ordered Mg₀.₅Zn₀.₅O [P3m1], +1% biaxial strain in the (10-10) plane / PBE+D3 / energy relative to the unstrained cell 1.331 meV/atom / mean in-plane stress, positive in tension 1.666 GPa
Ti₄CN₃ [Pmmm], -3% biaxial strain in the (010) plane / PET-MAD-S 1.6 (machine-learned potential) / energy relative to the unstrained cell 36.51 meV/atom / mean in-plane stress, positive in tension -21.59 GPa
ordered Mo₀.₅W₀.₅O₃ [P4mm], -1.2% uniaxial strain along [110] / GGA-PBE / energy relative to the unstrained cell 2.514 meV/atom / uniaxial stress, positive in tension -4.894 GPa
Co-Al compound CoAl₇ [P2/m], -1.5% biaxial strain in the (001) plane / PET-OMAD-S (machine-learned potential) / energy relative to the unstrained cell 3.647 meV/atom / mean in-plane stress, positive in tension -2.745 GPa